First-principles data

Within r²SCAN+rVV10, the reaction O-Sn(NMe2)3* + NH3 → O-Sn(NH2)(NMe2)2* + HNMe2 (co-reactant's ligand exchange; following O-H* + Sn(NMe2)4 → O-Sn(NMe2)3* + HNMe2; the grafted Sn is bonded to one O of the surface) on silanol-terminated SiO2(101) in the α-cristobalite structure, α_OH = 4.9 OH/nm² (single silanols only) (in-plane supercell area 1.63 nm²) is found to have a zero-point correction to the activation barrier (from the adsorbed state) of -0.05 eV, a zero-point correction to the transition-state energy (relative to the separated reactants) of 0.05 eV, a zero-point correction to the adsorption energy before reaction of 0.10 eV and a zero-point correction to the reaction energy (from the separated reactants to the separated products) of 0.05 eV. The reaction GeCl4(g) → GeCl3* + Cl* (dissociative adsorption; GeCl3 goes to the Ge atom and Cl to the Si atom) at the two atoms of one dimer (bare Si and bare Ge) on otherwise H-covered Si(001)-2×1 (2.36 nm² cell) was studied in r²SCAN+rVV10, where its zero-point correction to the activation barrier (from the adsorbed state) equals 0.00 eV, its zero-point correction to the transition-state energy (relative to the separated reactants) equals 0.00 eV, its zero-point correction to the adsorption energy before reaction equals 0.01 eV and its zero-point correction to the reaction energy (from the separated reactants to the product) equals 0.03 eV. The etch step (*Ge)2(*GeCl)SiCl + HCl(g) → (*Ge)(*GeCl)SiCl2 + *GeH (HCl breaking the Si-Ge back bond; Ge in place of three of the site's Si neighbours) on (100) silicon with a 2×1 dimer reconstruction and every dimer atom singly Cl-terminated (A_cell = 1.18 nm²) was studied in r²SCAN+rVV10, where its zero-point correction to the activation barrier (from the adsorbed state) equals -0.06 eV, its zero-point correction to the transition-state energy (relative to the separated reactants) equals -0.03 eV, its zero-point correction to the adsorption energy before reaction equals 0.03 eV and its zero-point correction to the reaction energy (from the separated reactants to the product) equals 0.05 eV.